DFT results

scalar-relativistic LDA run on Cr–Ge pair (neutral atoms, isolated), ΔE = E_pair − ΣE_atom, lowest electronic state identified (remark: not checked against measurements) finished: two-body interaction energy at 0.6 Å separation = 674.7 eV, two-body interaction energy at 0.7 Å separation = 400.1 eV, two-body interaction energy at 0.8 Å separation = 248.2 eV, two-body interaction energy at 0.9 Å separation = 154.8 eV, two-body interaction energy at 1 Å separation = 96.59 eV, two-body interaction energy at 1.1 Å separation = 60.52 eV
scalar-relativistic CCSD(T) run on B–Sn pair (neutral atoms, isolated), ΔE = E_pair − ΣE_atom, lowest electronic state identified (remark: not checked against measurements) finished: two-body interaction energy at 0.4 Å separation = 993.9 eV, two-body interaction energy at 0.45 Å separation = 737.3 eV, two-body interaction energy at 0.5 Å separation = 557.4 eV, two-body interaction energy at 0.6 Å separation = 321.0 eV, two-body interaction energy at 0.7 Å separation = 188.4 eV, two-body interaction energy at 0.8 Å separation = 114.6 eV
scalar-relativistic r²SCAN run on an isolated pair of neutral Cs and Tl atoms, lowest electronic state found, relative to the separate atoms (remark: not checked against measurements; lacks spin-orbit coupling, which matters here) finished: two-body interaction energy at 2 Å separation = 9.341 eV, two-body interaction energy at 2.2 Å separation = 4.567 eV, two-body interaction energy at 2.4 Å separation = 2.026 eV, two-body interaction energy at 2.6 Å separation = 0.676 eV, two-body interaction energy at 2.8 Å separation = -0.016 eV, two-body interaction energy at 3 Å separation = -0.336 eV
scalar-relativistic CCSD(T) run on an isolated pair of neutral Ar and Ti atoms, lowest electronic state found, relative to the separate atoms (remark: not checked against measurements; less sure, as one determinant describes the pair poorly) finished: two-body interaction energy at 0.6 Å separation = 519.6 eV